Calculated properties

MACE-MPA-0 (machine-learned potential) predicts that a neutral Al-on-Y antisite in YAlN2 (P-4m2) (32-atom cell, from the pure elements) has a defect formation enthalpy ΔHf of -0.24 eV.

SevenNet-l3i5 (machine-learned potential) predicts that a Va_Pt^{0} center (site 2 of 6) in Ag2Pt3 (P1) (30-atom cell, Pt-rich) has a defect formation enthalpy ΔHf of 1.01 eV.

LDA gives a Va_Au^{0} center (6-fold site) in Au5Y (F-43m) (24-atom cell, Y-rich) (remark: doubtful: it includes the strain energy of another functional's geometry) a defect formation enthalpy ΔHf of 0.31 eV.

MACE-MPA-0 (machine-learned potential) gives a neutral Co vacancy in TaCoAl2 (P4/mmm) (32-atom cell, from the pure elements) a defect formation enthalpy ΔHf of 1.14 eV.

PET-OMAD-S (machine-learned potential) predicts that an Y_i^{0} center in GaZnCuY3Mg3 (P3) (27-atom cell, from the pure elements) has a defect formation enthalpy ΔHf of 2.80 eV.

r²SCAN+SOC predicts that a Va_Si^{0} center (10-fold site) in NiZr4Si4 (C2/m) (27-atom cell, from the pure elements) (remark: doubtful: it includes the strain energy of another functional's geometry) has a defect formation enthalpy ΔHf of 3.30 eV.

PET-MAD-S 1.6 (machine-learned potential) gives a Va_Ag^{0} center (site 1 of 2) in In2Ag2GeSe6 (Cc) (44-atom cell, from the pure elements) a defect formation enthalpy ΔHf of 0.64 eV.

PET-OMat-S (machine-learned potential) predicts that a Va_Si^{0} center in Ge11Si (P-4m2) (48-atom cell, Ge-rich) has a defect formation enthalpy ΔHf of 2.34 eV.